DFT results

compound  method  height of the bromine atom over the uppermost atoms of the pristine surface [Å]  Br off-centering distance [Å]  shortest d(Br–W) [Å]  q_Bader(Br) [e]  maximum relaxation distance of any host atom [Å]
single Br dopant replacing a host atom 4.4 Å under the W(110) surface  rev-vdW-DF2  -4.63  0.21  2.58  -0.57  0.07